Relaxed structures from a DFT study of O on Sb's site at the Ga core of the 30° Shockley partial in GaSb (F-43m)

They can include metastable forms and reference structures, such as a clean host or a free molecule. Learned potentials proposed many of the starting structures, and made any amorphous part.

The defect in the dipole's cell (Ga288OSb287, net moment 0.4 μB), relaxed in r2SCAN:
576
Lattice="23.1983 -21.2788 1.0439 21.9976 21.2788 -0.9209 0 0 17.3492" pbc="T T T"
Sb 13.514 10.201 -0.409
Ga 16.023 11.121 -0.292
Ga 31.081 11.051 -0.309
Sb 16.036 13.811 -0.301
Sb 18.602 6.646 -0.205
Sb 26.133 6.621 -0.164
Ga 21.115 7.514 -0.166
Ga 28.629 7.498 -0.219
Sb 28.596 10.15 -0.223
Sb 21.086 10.169 -0.183
Ga 23.593 11.046 -0.173
Ga 18.58 14.614 -0.166
Ga 26.094 14.585 -0.164
Sb 23.713 3.084 -0.079
Ga 18.671 3.99 -0.125
Ga 26.206 3.969 -0.107
Sb 23.593 13.703 -0.138
Sb 26.119 17.241 -0.085
Sb 18.648 17.274 -0.076
Ga 23.839 0.432 0.046
Ga 21.173 18.161 -0.04
Ga 16.46 0.452 0.063
Ga 29.076 -3.095 0.247
Sb 14.017 -0.484 0.161
Ga 14.038 -3.146 0.314
Sb 34.223 -3.876 0.409
Ga 11.611 -6.83 0.508
Ga 34.207 -6.559 0.52
Sb 11.627 -4.216 0.515
Sb 9.083 -7.594 0.644
Ga 6.609 -3.137 0.776
Ga 36.771 -3.032 0.866
Sb 6.643 -0.459 0.934
Ga 4.207 0.479 1.044
Sb 44.574 -0.45 1.174
Ga 42.103 0.477 1.26
Sb 4.562 3.118 1.3
Sb 36.861 -0.387 1.427
Ga 7.119 3.984 1.366
Sb 7.179 6.646 1.472
Ga 37.294 4.136 1.717
Sb 37.35 6.756 1.702
Ga 9.716 7.5 1.683
Ga 12.253 11.1 1.74
Sb 12.362 3.043 1.833
Sb 34.826 3.252 1.848
Ga 32.374 7.535 1.794
Sb 32.349 10.18 1.827
Sb 14.808 6.643 1.854
Sb 29.895 6.624 1.936
Ga 17.32 7.542 1.938
Sb 17.298 10.21 1.894
Sb 10.36 -0.675 2.016
Ga 14.865 3.98 1.954
Ga 29.962 3.969 1.998
Sb 22.375 6.627 2.012
Ga 24.877 7.504 2.005
Sb 24.844 10.158 1.992
Ga 27.343 11.034 1.953
Ga 19.821 11.061 1.977
Sb 19.832 13.721 2.006
Sb 27.333 13.685 1.986
Ga 22.346 14.598 2.037
Sb 32.528 -0.434 2.131
Ga 27.648 0.432 2.148
Sb 19.943 3.098 2.067
Sb 27.476 3.084 2.06
Ga 22.446 3.973 2.077
Sb 22.395 17.256 2.124
Ga 24.904 18.149 2.11
Sb 25.15 -0.452 2.201
Ga 20.101 0.448 2.241
Sb 17.614 -0.447 2.291
Ga 12.733 0.438 2.276
Sb 20.276 -18.146 2.41
Ga 22.782 -17.257 2.357
Sb 22.841 -14.602 2.436
Ga 25.352 -13.721 2.441
Ga 22.836 -6.634 2.437
Sb 22.774 -3.981 2.367
Ga 17.754 -3.101 2.398
Ga 25.278 -3.104 2.365
Ga 17.857 -13.684 2.518
Sb 25.373 -11.063 2.469
Sb 17.859 -11.041 2.534
Ga 20.359 -10.164 2.478
Ga 27.889 -10.185 2.511
Sb 20.334 -7.514 2.459
Sb 27.88 -7.526 2.483
Ga 15.316 -6.663 2.545
Sb 15.274 -4.009 2.49
Sb 30.357 -3.976 2.461
Ga 32.866 -3.052 2.515
Ga 30.395 -6.637 2.56
Ga 10.338 -3.265 2.624
Sb 32.941 -11.098 2.671
Ga 12.85 -10.223 2.672
Sb 12.836 -7.582 2.702
Sb 35.474 -7.499 2.718
Ga 34.774 0.763 2.716
Ga 7.829 -6.722 2.831
Ga 38.002 -6.64 2.944
Sb 7.843 -4.078 2.89
Sb 38.061 -3.977 3.014
Ga 8.094 0.448 3.001
Ga 40.608 -3.119 3.152
Sb 3.039 -0.461 3.215
Ga 0.57 0.461 3.282
Sb 40.877 -0.463 3.403
Ga 38.422 0.431 3.511
Sb 8.424 3.064 3.522
Sb 38.543 3.111 3.776
Ga 10.995 3.879 3.927
Sb 10.992 6.571 3.885
Ga 36.102 7.591 3.89
Sb 13.515 10.18 3.935
Ga 33.615 4.185 4.011
Sb 33.588 6.788 4
Ga 13.51 7.501 3.999
Ga 31.101 11.039 4.025
Sb 18.592 6.649 4.13
Ga 28.641 7.511 4.112
Sb 21.083 10.171 4.149
Sb 28.603 10.162 4.11
Ga 16.036 11.064 4.066
Sb 16.058 13.729 4.081
Sb 16.153 3.095 4.166
Sb 31.208 3.091 4.164
Ga 18.665 3.988 4.215
Ga 26.212 3.968 4.225
Sb 26.146 6.622 4.169
Ga 21.109 7.513 4.171
Ga 23.592 11.05 4.163
Sb 23.599 13.709 4.196
Ga 18.581 14.595 4.183
Ga 26.106 14.592 4.172
Sb 26.153 17.252 4.249
Ga 31.271 0.411 4.305
Sb 23.72 3.089 4.254
Sb 18.638 17.254 4.276
Ga 21.157 18.151 4.311
Sb 28.805 -0.457 4.385
Sb 21.402 -0.444 4.394
Ga 16.297 0.449 4.433
Ga 23.891 0.438 4.365
Sb 24.001 -18.159 4.519
Ga 26.524 -17.263 4.525
Ga 21.512 -3.097 4.527
Ga 19.025 -17.251 4.593
Sb 26.597 -14.607 4.613
Ga 21.591 -13.715 4.614
Sb 21.603 -11.06 4.642
Ga 24.11 -10.18 4.635
Sb 24.09 -7.524 4.615
Ga 19.079 -6.637 4.631
Ga 26.6 -6.65 4.637
Sb 19.021 -3.986 4.564
Sb 26.543 -3.995 4.557
Ga 29.048 -3.102 4.592
Sb 13.797 -0.479 4.554
Sb 19.089 -14.598 4.662
Ga 29.122 -13.728 4.675
Sb 29.156 -11.064 4.694
Ga 16.608 -10.172 4.716
Sb 16.586 -7.526 4.701
Sb 34.239 -3.885 4.744
Ga 14.012 -3.127 4.656
Sb 14.118 -11.064 4.82
Ga 31.681 -10.182 4.814
Sb 31.694 -7.505 4.753
Ga 34.214 -6.571 4.849
Ga 11.55 -6.659 4.86
Sb 11.525 -3.988 4.87
Sb 9.077 -7.59 4.981
Ga 6.667 -3.152 5.107
Ga 36.804 -3.084 5.189
Sb 6.893 -0.483 5.219
Ga 34.885 0.71 5.216
Ga 4.387 0.449 5.349
Sb 44.51 -0.461 5.549
Ga 42.045 0.458 5.633
Sb 4.585 3.105 5.634
Sb 37.171 -0.467 5.666
Ga 7.13 3.974 5.689
Sb 7.187 6.639 5.799
Ga 37.339 4.072 5.962
Sb 37.367 6.705 6.018
Ga 9.721 7.495 6.015
Sb 34.872 3.207 6.094
Ga 12.25 11.093 6.075
Sb 12.323 3.024 6.189
Sb 14.797 6.623 6.2
Ga 32.352 7.575 6.205
Sb 32.342 10.208 6.202
Ga 14.845 3.955 6.301
Ga 29.934 3.987 6.308
Sb 22.379 6.628 6.347
Sb 29.881 6.639 6.283
Ga 17.315 7.519 6.288
Ga 24.883 7.5 6.339
Sb 17.302 10.183 6.254
Sb 24.843 10.154 6.328
Ga 19.823 11.048 6.316
Ga 27.343 11.026 6.294
Sb 19.842 13.706 6.346
Sb 27.327 13.676 6.329
Sb 32.733 -0.387 6.407
Sb 19.953 3.101 6.402
Sb 27.456 3.087 6.407
Ga 22.455 3.973 6.415
Ga 22.352 14.596 6.375
Ga 24.916 18.156 6.437
Ga 27.574 0.435 6.546
Ga 20.133 0.45 6.54
Sb 22.41 17.254 6.456
Sb 17.651 -0.451 6.564
Sb 25.098 -0.457 6.575
Sb 20.247 -18.16 6.74
Ga 22.756 -17.262 6.698
Sb 22.766 -3.987 6.71
Ga 17.759 -3.103 6.724
Ga 25.266 -3.108 6.707
Sb 22.828 -14.607 6.775
Ga 17.858 -13.699 6.847
Ga 25.34 -13.718 6.781
Sb 25.369 -11.061 6.807
Ga 20.355 -10.172 6.818
Sb 20.327 -7.52 6.803
Sb 27.884 -7.52 6.819
Ga 22.828 -6.64 6.78
Sb 15.279 -4.012 6.812
Sb 30.368 -3.963 6.789
Ga 32.88 -3.025 6.829
Ga 12.57 0.422 6.774
Sb 17.857 -11.053 6.874
Ga 27.886 -10.182 6.851
Ga 15.322 -6.664 6.874
Ga 30.402 -6.628 6.892
Sb 32.939 -11.104 7.008
Ga 12.852 -10.225 6.994
Sb 12.841 -7.585 6.977
Sb 35.465 -7.507 7.058
Ga 10.306 -3.263 7.148
Ga 7.825 -6.742 7.179
Ga 37.997 -6.667 7.292
Sb 7.819 -4.099 7.264
Sb 38.047 -4.009 7.362
Ga 40.585 -3.133 7.499
Sb 3.066 -0.451 7.497
Ga 7.928 0.473 7.502
Ga 0.579 0.454 7.594
Sb 10.286 -0.67 7.757
Sb 40.782 -0.473 7.781
Ga 38.33 0.49 7.879
Sb 8.388 3.085 7.879
Sb 38.513 3.135 8.116
Sb 10.983 6.581 8.228
Ga 36.12 7.536 8.224
Ga 10.974 3.893 8.277
Ga 33.634 4.007 8.31
Sb 33.629 6.658 8.326
Ga 13.506 7.506 8.338
Sb 13.514 10.186 8.274
Ga 31.083 11.044 8.389
Ga 16.034 11.072 8.415
Sb 16.057 13.743 8.437
Ga 31.395 0.483 8.544
Sb 16.172 3.09 8.502
Sb 31.172 3.121 8.486
Sb 18.603 6.647 8.473
Sb 26.135 6.62 8.515
Ga 21.116 7.514 8.509
Ga 28.63 7.498 8.465
Sb 28.595 10.149 8.456
Sb 21.085 10.17 8.492
Ga 23.593 11.045 8.501
Sb 23.592 13.702 8.537
Ga 18.589 14.59 8.517
Ga 26.093 14.583 8.511
Sb 23.716 3.084 8.6
Ga 18.673 3.991 8.551
Ga 26.21 3.967 8.577
Sb 18.667 17.246 8.597
Sb 26.118 17.239 8.591
Ga 21.18 18.155 8.644
Sb 28.911 -0.45 8.684
Ga 23.844 0.432 8.734
Ga 16.462 0.452 8.738
Sb 14.018 -0.483 8.836
Sb 21.35 -0.446 8.751
Sb 23.992 -18.166 8.85
Ga 19.015 -17.27 8.933
Ga 26.519 -17.27 8.854
Sb 26.593 -14.613 8.943
Sb 19.005 -3.988 8.905
Sb 26.55 -3.988 8.892
Ga 21.498 -3.1 8.868
Ga 29.058 -3.1 8.921
Sb 19.079 -14.614 9.001
Ga 21.58 -13.724 8.954
Ga 29.122 -13.742 9.007
Sb 21.602 -11.068 8.981
Sb 29.152 -11.075 9.03
Ga 24.108 -10.182 8.974
Sb 16.568 -7.538 9.042
Sb 24.095 -7.525 8.952
Ga 19.062 -6.643 8.971
Ga 26.605 -6.645 8.973
Ga 14.038 -3.145 8.99
Ga 16.594 -10.19 9.054
Ga 31.675 -10.189 9.149
Sb 31.68 -7.513 9.09
Sb 34.198 -3.898 9.079
Sb 14.103 -11.087 9.158
Ga 11.609 -6.829 9.192
Ga 34.195 -6.578 9.184
Sb 11.627 -4.216 9.194
Sb 9.083 -7.599 9.329
Ga 6.608 -3.139 9.45
Ga 36.749 -3.102 9.502
Sb 6.64 -0.461 9.612
Ga 4.203 0.476 9.725
Sb 36.946 -0.469 9.937
Sb 44.513 -0.456 9.892
Ga 42.005 0.432 9.979
Sb 4.561 3.116 9.977
Ga 7.118 3.985 10.043
Sb 7.179 6.648 10.147
Ga 37.336 3.975 10.372
Sb 37.368 6.633 10.372
Ga 9.716 7.503 10.359
Ga 12.252 11.104 10.414
Sb 12.361 3.044 10.509
Sb 34.831 3.205 10.509
Sb 14.809 6.64 10.533
Ga 32.384 7.514 10.522
Sb 32.354 10.163 10.528
Ga 14.866 3.979 10.63
Sb 29.896 6.624 10.626
Ga 17.324 7.53 10.627
Sb 17.305 10.195 10.598
Ga 27.341 11.033 10.631
Sb 10.362 -0.673 10.685
Sb 19.944 3.097 10.744
Sb 27.477 3.081 10.749
Ga 29.962 3.971 10.695
Sb 22.374 6.626 10.688
Ga 24.876 7.503 10.683
Sb 24.842 10.156 10.668
Ga 19.825 11.056 10.659
Sb 19.838 13.715 10.693
Sb 27.332 13.684 10.661
Ga 22.35 14.594 10.717
Sb 32.506 -0.438 10.794
Ga 22.447 3.972 10.755
Sb 22.4 17.252 10.805
Ga 24.907 18.148 10.788
Sb 25.156 -0.454 10.894
Ga 12.734 0.439 10.95
Ga 20.1 0.447 10.919
Ga 27.658 0.429 10.862
Ga 22.744 -17.277 11.036
Sb 22.772 -3.987 11.043
Ga 25.274 -3.107 11.044
Sb 17.613 -0.448 10.967
Sb 20.232 -18.187 11.081
Sb 22.821 -14.621 11.111
Ga 25.336 -13.732 11.117
Sb 25.363 -11.073 11.144
Sb 20.328 -7.528 11.134
Ga 22.83 -6.642 11.113
Sb 30.341 -3.982 11.128
Ga 17.754 -3.102 11.074
Ga 34.845 0.651 11.115
Ga 17.844 -13.722 11.187
Sb 17.851 -11.072 11.208
Ga 20.348 -10.183 11.153
Ga 27.88 -10.191 11.187
Sb 27.873 -7.531 11.157
Ga 15.314 -6.665 11.221
Ga 30.387 -6.64 11.232
Sb 15.274 -4.011 11.166
Ga 32.844 -3.054 11.18
Sb 32.94 -11.094 11.346
Ga 10.336 -3.261 11.298
Ga 12.852 -10.234 11.354
Sb 12.836 -7.59 11.38
Sb 35.47 -7.492 11.389
Ga 7.827 -6.721 11.509
Ga 37.988 -6.622 11.642
Sb 7.842 -4.078 11.566
Sb 38.057 -3.944 11.677
Ga 8.101 0.452 11.67
Ga 40.625 -3.157 11.819
Sb 3.032 -0.462 11.896
Ga 0.558 0.455 11.963
Sb 40.728 -0.507 12.156
Sb 8.428 3.068 12.197
Ga 38.13 0.11 12.271
Sb 38.473 2.892 12.503
Ga 36.119 7.532 12.544
Ga 10.997 3.885 12.603
Sb 10.993 6.578 12.56
Sb 13.514 10.191 12.611
Sb 33.624 6.678 12.698
Ga 13.512 7.508 12.674
Ga 31.098 11.041 12.707
Sb 16.152 3.094 12.842
Ga 33.688 4.045 12.753
Sb 18.595 6.64 12.813
Sb 26.144 6.621 12.847
Ga 21.109 7.511 12.849
Ga 28.638 7.51 12.796
Sb 21.086 10.169 12.829
Sb 28.601 10.161 12.789
Ga 23.593 11.048 12.84
Ga 16.028 11.087 12.754
Sb 16.049 13.766 12.772
Ga 26.108 14.591 12.848
Sb 23.719 3.086 12.932
Sb 31.227 3.078 12.852
Ga 18.664 3.981 12.892
Ga 26.211 3.967 12.908
Sb 23.603 13.706 12.873
Ga 18.583 14.599 12.867
Sb 26.156 17.251 12.924
Ga 23.888 0.435 13.048
Ga 31.365 0.409 13.033
Sb 18.636 17.256 12.966
Ga 21.154 18.15 12.987
Sb 28.875 -0.455 13.083
Sb 21.399 -0.449 13.072
Ga 16.294 0.448 13.106
Sb 23.992 -18.163 13.189
Ga 26.517 -17.261 13.197
Sb 19.019 -3.993 13.239
Sb 26.546 -3.996 13.233
Ga 21.51 -3.102 13.202
Sb 13.794 -0.479 13.228
Ga 18.951 -17.346 13.267
Sb 19.051 -14.667 13.332
Sb 26.597 -14.604 13.285
Ga 21.557 -13.752 13.288
Ga 29.123 -13.719 13.349
Sb 21.587 -11.087 13.316
Ga 24.096 -10.194 13.31
Sb 24.085 -7.534 13.29
Ga 26.597 -6.654 13.312
Ga 19.075 -6.646 13.304
Ga 14.011 -3.127 13.33
Ga 29.055 -3.105 13.271
Sb 29.164 -11.052 13.366
Ga 16.603 -10.189 13.385
Sb 16.583 -7.54 13.373
Sb 31.714 -7.471 13.421
Sb 34.273 -3.793 13.389
Sb 14.122 -11.11 13.485
Ga 31.691 -10.156 13.486
Ga 11.548 -6.656 13.531
Ga 34.24 -6.507 13.511
Sb 11.524 -3.985 13.543
O 36.928 -0.734 13.596
Ga 35.227 0.361 13.595
Sb 9.076 -7.588 13.659
Ga 36.798 -2.675 13.698
Ga 6.668 -3.147 13.781
Sb 6.906 -0.481 13.888
Ga 4.406 0.453 14.012
Sb 44.479 -0.458 14.227
Ga 42.011 0.485 14.291
Sb 4.59 3.11 14.301
Ga 7.133 3.982 14.36
Sb 7.193 6.649 14.471
Ga 37.315 4.042 14.612
Sb 37.371 6.681 14.697
Ga 9.726 7.512 14.689
Ga 12.258 11.127 14.746
Sb 34.969 2.925 14.784
Sb 12.322 3.027 14.865
Sb 14.797 6.627 14.874
Ga 32.369 7.548 14.865
Sb 17.302 10.19 14.926
Sb 32.348 10.187 14.866
Ga 14.844 3.958 14.975
Ga 29.947 3.976 14.99
Sb 22.377 6.626 15.022
Sb 29.889 6.63 14.957
Ga 17.314 7.522 14.963
Ga 24.879 7.501 15.013
Sb 24.842 10.154 15.003
Ga 27.341 11.028 14.968
Ga 19.824 11.051 14.994
Sb 19.844 13.709 15.027
Sb 27.327 13.678 15.005
Ga 22.354 14.596 15.049
Sb 32.929 -0.407 15.079
Sb 19.95 3.096 15.077
Sb 27.465 3.083 15.083
Ga 22.451 3.972 15.089
Sb 22.41 17.255 15.13
Ga 24.918 18.157 15.11
Sb 17.645 -0.453 15.238
Sb 25.114 -0.458 15.247
Ga 20.126 0.446 15.213
Ga 27.597 0.429 15.221
Sb 20.243 -18.144 15.417
Ga 22.758 -17.255 15.368
Sb 22.827 -14.603 15.448
Sb 22.768 -3.988 15.385
Ga 17.756 -3.106 15.397
Ga 25.271 -3.11 15.383
Ga 12.569 0.424 15.449
Ga 17.858 -13.711 15.511
Ga 25.341 -13.715 15.452
Sb 17.854 -11.062 15.544
Sb 25.371 -11.059 15.479
Ga 20.352 -10.177 15.49
Ga 27.889 -10.179 15.524
Sb 20.327 -7.524 15.476
Sb 27.89 -7.519 15.492
Ga 15.321 -6.668 15.544
Ga 22.828 -6.642 15.453
Sb 15.277 -4.015 15.484
Sb 30.379 -3.969 15.464
Ga 32.886 -3.03 15.5
Ga 12.851 -10.231 15.646
Sb 12.84 -7.59 15.641
Ga 30.409 -6.629 15.565
Sb 32.947 -11.082 15.679
Sb 35.466 -7.458 15.723
Ga 10.306 -3.259 15.821
Ga 7.822 -6.733 15.85
Ga 37.956 -6.492 15.912
Sb 7.818 -4.093 15.938
Sb 37.981 -3.755 15.946
Ga 40.561 -3.104 16.176
Sb 3.089 -0.451 16.153
Ga 0.613 0.464 16.233
Ga 7.932 0.477 16.175
Sb 10.288 -0.668 16.434
Sb 40.746 -0.435 16.444
Sb 8.389 3.089 16.55
Sb 38.544 3.321 16.854
Ga 33.688 3.941 16.931
Sb 10.985 6.588 16.899
Ga 36.105 7.564 16.875
Ga 10.974 3.898 16.952
Sb 33.644 6.614 16.973
Ga 13.507 7.517 17.01
Ga 38.482 0.737 17.077
Ga 31.477 0.463 17.195
Sb 16.17 3.09 17.176
Sb 31.205 3.103 17.152
Sb 28.961 -0.447 17.343
Sb 21.347 -0.447 17.42
Sb 24.006 -18.157 17.514
Ga 26.531 -17.263 17.521
Ga 21.498 -3.1 17.54
Ga 19.078 -17.201 17.623
Sb 26.6 -14.606 17.613
Ga 21.605 -13.695 17.63
Ga 24.121 -10.168 17.648
Sb 24.104 -7.514 17.625
Ga 19.063 -6.641 17.643
Ga 26.616 -6.637 17.646
Sb 19.005 -3.987 17.578
Sb 26.563 -3.981 17.566
Sb 19.103 -14.56 17.678
Ga 29.128 -13.735 17.679
Sb 29.159 -11.068 17.702
Sb 21.614 -11.045 17.655
Ga 16.595 -10.187 17.722
Sb 16.568 -7.535 17.713
Sb 14.097 -11.068 17.818
Ga 31.682 -10.179 17.825
Sb 31.692 -7.501 17.767
